transition-state theory on rev-vdW-DF2//r²SCAN+rVV10 (no better than guessing on published processes) gives the initial uptake of MoCl5 after the inhibitor bis(dimethylamino)dimethylsilane (100 Pa; a layer with a one-molecule gap in each cell wherever it stays) on disordered RuO2 layer on Ru(0001), with 3.8 OH per nm² (a model of ruthenium's native oxide) versus amorphous SiO2 with 4.1 OH per nm² (gas-phase precursor at a pressure of 10 Pa) (remark: this method missed its lab check on sticking probabilities; first steps on ideal surfaces, not a film's selectivity; one patch of a glass that a learned potential made; the slab has a lower form; this approach missed its lab check on selectivity; uptake on oxidised Ru is rough) a log10 of the uptake rate on oxidised Ru over that on SiO2 (250 °C) of 6.9.